Computed values

Task: estimate the ωB97M-V//r2SCAN+rVV10 result for an inhibitor layer of bis(dimethylamino)dimethylsilane (bound by SiMe2(NMe2)2 + H* → SiC4H12N* + C2H7N) on amorphous Al$_{2}$O$_{3}$ with 7.2 OH/nm² (1.11 nm² supercell) (remark: r2SCAN+rVV10 missed its lab check on layers' densities and losses; one patch of a glass that a learned potential made; the slab has a lower form).
Answer: reaction energy per added molecule (from 0 to 0.9 per nm²) -1.37 eV

Task: estimate the r2SCAN+rVV10 result for an inhibitor layer of aniline (bound by aniline + OH* → C6H6N* + H2O) on amorphous TiO$_{2}$ with 4.1 OH/nm² (1.46 nm² supercell) (remark: this method missed its lab check on layers' densities and losses; one patch of a glass that a learned potential made).
Answer: reaction energy per added molecule (from 0 to 0.7 per nm²) 0.05 eV, reaction energy per added molecule (from 0.7 to 1.4 per nm²) 0.29 eV and reaction energy per added molecule (from 1.4 to 2 per nm²) 0.37 eV

Q: What does HSE06-D3(BJ)//r2SCAN+rVV10 give for an inhibitor layer of 3-hexyne (bound by hexyne + H* → C6H11*) on amorphous HfO$_{2}$ with 6.7 OH/nm² (1.19 nm² supercell) (remark: r2SCAN+rVV10 missed its lab check on layers' densities and losses; one patch of a glass that a learned potential made; this layer may not form)?
A: The reaction energy per added molecule (from 0 to 0.8 per nm²) is -2.01 eV, the reaction energy per added molecule (from 0.8 to 1.7 per nm²) is -1.97 eV, the reaction energy per added molecule (from 1.7 to 2.5 per nm²) is -1.81 eV and the reaction energy per added molecule (from 2.5 to 3.3 per nm²) is -1.24 eV.

Q: What does r2SCAN+rVV10 give for an inhibitor layer of 1-octanethiol (bound by OctSH → C8H17S* + ½ H2) on pristine TiN(100) (1.78 nm² supercell) (remark: this method missed its lab check on layers' densities and losses; the layer may not be full)?
A: The reaction energy per added molecule (from 5 to 5.6 per nm²) is -1.85 eV.

Q: What does rev-vdW-DF2 give for an ordered monolayer of the thiol C12H26S (R-SH → RS* + ½ H2, R = dodecyl) on clean W(110) single-crystal surface (remark: not checked against measurements; a small difference, which magnifies errors)?
A: The reaction energy per added molecule (on going from 3.54 to 4.04 per nm², negative if favourable) is -3.2 eV and the reaction energy per added molecule (on going from 4.04 to 4.72 per nm², negative if favourable) is -3.4 eV.

Q: What does rev-vdW-DF2//r2SCAN+rVV10 give for an inhibitor layer of bis(dimethylamino)dimethylsilane (bound by SiMe2(NMe2)2 → SiC6H17N2* + ½ H2) on clean (0001) facet of Ru (1.57 nm² supercell) (remark: r2SCAN+rVV10 missed its lab check on layers' densities and losses)?
A: The reaction energy per added molecule (from 0 to 0.6 per nm²) is -1.79 eV, the reaction energy per added molecule (from 0.6 to 1.3 per nm²) is -1.01 eV, the reaction energy per added molecule (from 1.3 to 1.9 per nm²) is -0.57 eV and the reaction energy per added molecule (from 1.9 to 2.5 per nm²) is 0.91 eV.

Q: What does ωB97M-V//r2SCAN+rVV10 give for an inhibitor layer of (dimethylamino)trimethylsilane (bound by SiMe3(NMe2) → SiC3H9* + C2H6N*, opening a bond of the surface) on amorphous SiO2 with 4.1 F per nm² (1.45 nm² cell) (remark: r2SCAN+rVV10 missed its lab check on layers' densities and losses; one more molecule would fit; one patch of a glass that a learned potential made; sensitive to the site; the slab has a lower form; this layer may not form)?
A: The reaction energy per added molecule (from 0 to 0.7 per nm²) is -2.37 eV and the reaction energy per added molecule (from 0.7 to 1.4 per nm²) is -0.79 eV.

Q: What does optB88-vdW on rev-vdW-DF2 geometries give for an ordered monolayer of the sulfonic acid C12H26O3S (R-SO3H → RSO3* + ½ H2, R = dodecyl) on clean Cu(111) single-crystal surface (remark: not checked against measurements; a small difference, which magnifies errors)?
A: The reaction energy per added molecule (on going from 3.64 to 4.55 per nm², negative if favourable) is -2.9 eV and the reaction energy per added molecule (on going from 4.55 to 5.21 per nm², negative if favourable) is -2.0 eV.

Task: estimate the r2SCAN+rVV10 result for an inhibitor layer of aniline (bound by aniline + OH* → C6H6N* + H2O) on OH-covered Cu$_{2}$O(100) (5.6 bridging OH per nm²), a model for native Cu oxide (1.43 nm² supercell) (remark: this method missed its lab check on layers' densities and losses).
Answer: reaction energy per added molecule (from 0 to 0.7 per nm²) -0.31 eV, reaction energy per added molecule (from 0.7 to 1.4 per nm²) -0.42 eV, reaction energy per added molecule (from 1.4 to 2.1 per nm²) -0.44 eV, reaction energy per added molecule (from 2.1 to 2.8 per nm²) -0.54 eV, reaction energy per added molecule (from 2.8 to 3.5 per nm²) -0.32 eV and reaction energy per added molecule (from 3.5 to 4.2 per nm²) -0.53 eV

Q: What does rev-vdW-DF2//r2SCAN+rVV10 give for an inhibitor layer of benzaldehyde (bound by benzaldehyde → C7H5O* + ½ H2) on clean (110) facet of Mo (1.54 nm² supercell) (remark: r2SCAN+rVV10 missed its lab check on layers' densities and losses)?
A: The reaction energy per added molecule (from 0 to 0.7 per nm²) is -3.75 eV, the reaction energy per added molecule (from 0.7 to 1.3 per nm²) is -3.57 eV, the reaction energy per added molecule (from 1.3 to 2 per nm²) is -3.35 eV and the reaction energy per added molecule (from 2 to 2.6 per nm²) is -1.67 eV.

Q: What does rev-vdW-DF2 give for an ordered monolayer of the carboxylic acid C13H26O2 (R-COOH → RCOO* + H*, R = dodecyl, H* on a surface anion) on bare (001) surface of the monoclinic polymorph of WO$_{3}$ (remark: not checked against measurements; a small difference, which magnifies errors; at one density or more, protons moved, so the layer isn't quite the equation's product)?
A: The reaction energy per added molecule (on going from 1.84 to 3.69 per nm², negative if favourable) is -2.3 eV.